BaH2SiP4O14 [P-1]; r2SCAN shifted to the HSE06 gap; refractive index n (λ → ∞): 1.60; ε_inf: 2.56; index of refraction at 589 nm: 1.61; Δn(λ → ∞): 0.039; birefringence at 589 nm: 0.041; ν_d: 88
bismuth orthoniobate [C2/c]; r2SCAN shifted to the HSE06 gap; refractive index n (λ → ∞): 2.36; ε_inf: 5.59; index of refraction at 589 nm: 2.47; Δn(λ → ∞): 0.191; birefringence at 589 nm: 0.225; ν_d: 18